Calculations on Cd replacing Hg in Cu2HgSnS4 [#121] (1 out of 4) with DFT-r2SCAN yield a substitution energy of -1.15 eV.

With DFT-r2SCAN, we obtain for Sb replacing Bi in Cu3BiS4 [#31] (1 out of 4) a substitution energy of -0.06 eV.

With DFT-PBEsol, we obtain for Zr substituting for Ti in SrTiIr [P4/nmm] (1 in 8) a substitution energy of 0.09 eV.

With DFT-PBEsol, we obtain for P replacing O (next to 1 W) in wolframite-type MgWO4 [#13] (1 out of 16) a substitution energy of 6.87 eV.

With DFT-PBEsol, we obtain for Rh replacing Mg in B1 MgO (1 out of 27) a substitution energy of 5.95 eV.

With DFT-HSE06, we obtain for Cd replacing Zn in Cu2ZnSiSe4 [#31] (1 out of 4) (remark: doubtful: it includes the strain energy of another functional's geometry) a substitution energy of 0.20 eV.

With DFT-r2SCAN, we obtain for Cd replacing In (next to 4 P) in In3Ga3P2As4 [#156] (1 out of 9) a substitution energy of 0.99 eV.

Calculations on Sb replacing Te (site 2 of 2) in Cd7S2Se3Te2 [#8] (1 out of 6) with PET-OMat-S+D3(BJ) (machine-learned potential) yield a substitution energy of 1.48 eV.